First-principles data

HSE06@PBE predicts that neutral gallium on the aluminum site (Ga_{Al}) in Ga2Al2P3As (space group Pmm2) (cell size N_atoms = 32) has a calculated largest spacing between adjacent energy levels near the Fermi level of 2.052 eV and a calculated energy gap between occupied and unoccupied states of 2.052 eV.

HSE06@PBE predicts that neutral selenium on the tellurium site (Se_{Te}) in TeSe2 (space group P43212) (cell size N_atoms = 24) has a calculated largest spacing between adjacent energy levels near the Fermi level of 0.922 eV and a calculated energy gap between occupied and unoccupied states of 0.922 eV.

r2SCAN+D3(BJ)-ATM gives Mg2ZnO3 (space group P-3m1) a calculated largest spacing between adjacent energy levels near the Fermi level of 2.828 eV and a calculated energy gap between occupied and unoccupied states of 2.828 eV.

PBE gives a neutral Si vacancy in Ge3Si3N8 (space group R3) (28-atom cell) a calculated largest spacing between adjacent energy levels near the Fermi level of 1.851 eV and a calculated energy gap between occupied and unoccupied states of 0.028 eV.